Calculations on tetragonal cadmium tin oxide CdSn3O4 [I4mm] (at 6 GPa) with LDA yield a V/N of 14.6 Å³/atom.
With GGA-PBEsol, we obtain for tetragonal intermetallic Fe2ZrGa2 [I4/mmm] a V/N of 14.9 Å³/atom.
Calculations on TlNa2AgO2 [I4/mmm] with r²SCAN yield a V/N of 16.8 Å³/atom.
With HSE, we obtain for monoclinic praseodymium cobalt carbide PrCoC2 [Cc] a V/N of 12.8 Å³/atom.